Simulation summary

the Mg-La-Y-Ag compound Mg3LaY2Ag3 [Amm2] was studied in LAK (remark: doubtful: it includes the strain energy of another functional's geometry), where its energy of mixing from MgLaAg and MgYAg in the P-62m structure equals 8.803 meV/atom.